At the PBEsol level, the band of the antisymmetric deformation of SiH3 bonded to Ge (mixed with the antisymmetric deformation of SiH3 bonded to Si; 2 modes per cell) at the reacting site after the step Si2H6(g) → SiH3* + SiH3* (at neighbouring atoms of two dimers in one row (bare Si and bare Ge)) on H/Si(001)-(2×1) (fully covered apart from the reacting sites) (2.4 nm² cell) (remark: the product may have lower forms) shows a harmonic wavenumber (intensity-weighted mean) of 879 cm-1.
At the rev-vdW-DF2 level, the band of the rock of NH2 bonded to Si (the lower in wavenumber of 2 such; 2 modes per cell) at the reacting site after the step N-H* + MoF6 → N-MoF5* + HF on β-phase Si3N4 (0001) surface with areal densities of 6.0 NH2/nm² and 6.0 NH/nm² (1.5 nm² cell) (remark: such values missed their lab check in r2SCAN+rVV10; the product may have lower forms; less sure, as it couples to atoms that were held) shows a harmonic wavenumber (intensity-weighted mean) of 794 cm-1.
At the HSE06 at r2SCAN's lattice level, the H–C complex (H_i–C_P) in zinc-blende InP [F-43m] (charge 0, C3v symmetry, local vibrational mode: the 3rd highest of 4, 2-fold degenerate) shows a harmonic wavenumber (64-site cell, one k-point) of 535 cm-1.
According to RPBE at r2SCAN's lattice, the Mg–As complex (Mg_Si–As_Si) in 4H-SiC (4H polytype, charge +1, Cs symmetry, local vibrational mode: the 3rd highest of 4, mostly of atoms other than the defect's Mg, in a phonon gap) (remark: its lab check passed, but had no case like this) has a harmonic wavenumber of 657 cm-1.
At the r2SCAN+rVV10 level, a gain peak (mostly the symmetric C-H stretch of CH3 bonded to Si) in the infrared difference spectrum (after less before, reacting groups only, field normal to the surface, 20 cm-1 line width) of the step O-H* + SiMe3Cl → O-SiMe2Cl* + CH4 on (101)-oriented alpha-cristobalite SiO2 with 4.9 Q3 Si-OH surface sites per nm² (1.6 nm² cell) (remark: such values missed their lab check in r2SCAN+rVV10; the product may have lower forms) shows a harmonic wavenumber of 3014 cm-1.
At the r2SCAN level, interstitial N in monoclinic HfO2 [P21/c] (charge -1, at a 3-fold site of O, C1 symmetry, local vibrational mode: the only one, mainly a stretch of O-N) (remark: its lab check passed, but had no case like this; the structure may be metastable in r2SCAN) shows a harmonic wavenumber of 886 cm-1, a harmonic wavenumber (¹⁵N in place of ¹⁴N at the defect's N) of 871 cm-1 and a harmonic wavenumber (¹⁸O in place of ¹⁶O at an O 1.50 Å from the defect's N) of 863 cm-1.
According to rev-vdW-DF2, the band of the bend of OH bonded to two Al (mixed with the rock of CH3 bonded to Si; the 3rd highest in wavenumber of 3 such; 2 modes per cell) at the reacting site after the step O-H* + SiMe3Cl → O-SiMe3* + HCl on hydroxylated α-Al2O3(0001), with 15.3 bridging OH per nm² (1.4 nm² cell) (remark: such values missed their lab check in r2SCAN+rVV10; the product may have lower forms) has a harmonic wavenumber (intensity-weighted mean) of 782 cm-1.